Simulation summary

crystal	system	functional	remark	core-level Se 3d5/2 binding-energy shift (relative to Se bonded to 2 H in gaseous H2Se, after adding the adsorbate-free surface's work function) [eV]
bare TiN(100)	Se atom (bonded to 2 H, and to Ti of the surface) of intact adsorbed H2Se, coverage 0.86 per nm²	RPBE ΔSCF on r²SCAN+rVV10 geometries	not checked against measurements	-3.04